First-principles data

1. Ag3KCs2C6 in C2/m, No. 12: WC (remark: doubtful: it includes the strain energy of another functional's geometry) ΔH_mix relative to CsAgC2 (P4/mmm) and KAgC2 (P4/mmm) 8.782 meV per atom